Ca2BiSbO6 (space group R-3)
functional: r2SCAN meta-GGA
electronic dielectric constant: 4.51
ionic part of the relative permittivity: 18.6
n: 2.12
optical anisotropy Δn: 0.103
R (below E_g): 0.129
electronic polarizability volume: 18.1 Å³ per formula unit

orthorhombic Tl2BeF4 (space group Pnma)
functional: r2SCAN meta-GGA
electronic dielectric constant: 3.07
ionic part of the relative permittivity: 20.5
n: 1.75
optical anisotropy Δn: 0.008
R (below E_g): 0.075
electronic polarizability volume: 11.1 Å³ per formula unit

monoclinic KNdPdO3 (space group C2/m)
functional: HSE06 hybrid DFT
electronic dielectric constant: 4.37
n: 2.09
optical anisotropy Δn: 0.328
R (below E_g): 0.125
electronic polarizability volume: 11.8 Å³ per formula unit

triclinic BaCa(O2)2 (space group P-1)
functional: r2SCAN meta-GGA
electronic dielectric constant: 3.33
ionic part of the relative permittivity: 10.5
n: 1.82
optical anisotropy Δn: 0.128
R (below E_g): 0.085
electronic polarizability volume: 9.44 Å³ per formula unit

AgFeSi2O6 (space group C2/c)
functional: r²SCAN+U and HSE06
electronic dielectric constant: 3.56
ionic part of the relative permittivity: 6.15
n: 1.89
optical anisotropy Δn: 0.036
R (below E_g): 0.094
electronic polarizability volume: 12.2 Å³ per formula unit

AgC5O3NH4S (space group C2)
functional: HSE06 hybrid DFT
electronic dielectric constant: 3.05
n: 1.75
optical anisotropy Δn: 0.252
R (below E_g): 0.074
electronic polarizability volume: 15.2 Å³ per formula unit

triclinic Ba7Ta3O15 (space group P1)
functional: HSE06 hybrid DFT
electronic dielectric constant: 3.90
n: 1.97
optical anisotropy Δn: 0.059
R (below E_g): 0.107
electronic polarizability volume: 48.7 Å³ per formula unit

MgFe3Cr8O16 (space group P-4m2)
functional: HSE06 hybrid DFT
electronic dielectric constant: 4.64
n: 2.15
optical anisotropy Δn: 0.101
R (below E_g): 0.134
electronic polarizability volume: 38.5 Å³ per formula unit

monoclinic C8H14O12Sr2 (space group P21/c)
functional: r²SCAN and r²SCAN+rVV10
electronic dielectric constant: 2.50
ionic part of the relative permittivity: 2.59
n: 1.58
optical anisotropy Δn: 0.054
R (below E_g): 0.051
electronic polarizability volume: 26.8 Å³ per formula unit

NbVO5 (space group P4/nmm)
functional: r2SCAN meta-GGA
remark: has imaginary modes
electronic dielectric constant: 5.00
n: 2.24
optical anisotropy Δn: 0.311
R (below E_g): 0.146
electronic polarizability volume: 12.8 Å³ per formula unit
highest polar longitudinal optical phonon frequency: 1033 cm⁻¹

rhombohedral TlIO3 (space group R3m)
functional: HSE06 hybrid DFT
electronic dielectric constant: 4.03
n: 2.01
optical anisotropy Δn: 0.153
R (below E_g): 0.112
electronic polarizability volume: 11.1 Å³ per formula unit
lab value: TlIO3 (phase not stated): refractive index = 1.96 (at 1064 nm, in the basal plane, 298 K)

FeSn(PO4)2 (space group P21/m)
functional: HSE06 hybrid DFT
electronic dielectric constant: 2.94
n: 1.71
optical anisotropy Δn: 0.027
R (below E_g): 0.069
electronic polarizability volume: 13.6 Å³ per formula unit

rhombohedral NiGe(BO3)2 (space group R-3)
functional: r²SCAN+U and HSE06
electronic dielectric constant: 3.46
ionic part of the relative permittivity: 4.65
n: 1.86
optical anisotropy Δn: 0.101
R (below E_g): 0.090
electronic polarizability volume: 9.23 Å³ per formula unit

MnCr2SnO6 (space group R3)
functional: r²SCAN+U and HSE06
electronic dielectric constant: 4.67
ionic part of the relative permittivity: 7.06
n: 2.16
optical anisotropy Δn: 0.023
R (below E_g): 0.135
electronic polarizability volume: 14.1 Å³ per formula unit

orthorhombic CaMg2CrN4 (space group Pmn21)
functional: HSE06 hybrid DFT
electronic dielectric constant: 5.09
n: 2.26
optical anisotropy Δn: 0.049
R (below E_g): 0.149
electronic polarizability volume: 14.4 Å³ per formula unit

V2O5 (space group Pbam)
functional: r2SCAN meta-GGA
electronic dielectric constant: 5.41
ionic part of the relative permittivity: 40.6
n: 2.33
optical anisotropy Δn: 0.707
R (below E_g): 0.159
electronic polarizability volume: 13.6 Å³ per formula unit
lab value: V2O5 (Pmmn): electronic permittivity = 4, refractive index = 2.42